Simulation summary

compound & space group & case & experiment & functional & remark & calculated band gap [eV] \\
\hline
La$_2$YAl$_3$O$_9$ & P-3m1 & ε_[11-20] = +0.8%, uniaxial & - & PBE0@PBE & - & 5.60 \\
CrOBr & - & sheet & - & HSEsol & doubtful: the step to a band edge, which was taken from another method's bands, may not hold here & 2.78 \\
Ge$_2$HfTiO$_6$ & Fm-3m & with the lattice vectors of Sn$_2$HfTiO$_6$ & - & PBE & - & 1.64 \\
InS & P6$_3$/mmc & - & InS (orthorhombic, Pnnm): band gap = 1.9 eV & LDA & - & 0.55 \\